DFT results

carbon-doped ZrO₂, monoclinic P21/c polymorph, 12.5% cation-site doping, fully relaxed, single Zr₂₈C₄O₆₄ SQS | LDA (remark: not checked against measurements) | smallest pseudocubic lattice constant 5.103 angstrom | second-longest pseudocubic lattice parameter 5.155 angstrom | max(apc, bpc, cpc) 5.290 angstrom